First-principles data

Within LAK on r²SCAN geometries, an O atom (bonded to 1 In and 3 Zn at 1.94 to 2.22 Å) in InGaZnO4 (amorphous, quench rate = 270 K/ps) (quenched, defect-free, sample ID 5) (remark: such values missed their lab check; a learned potential made the glass; the sign means little, as η is near 1) is found to have a nuclear quadrupole coupling constant C_Q of ¹⁷O of 1.44 MHz.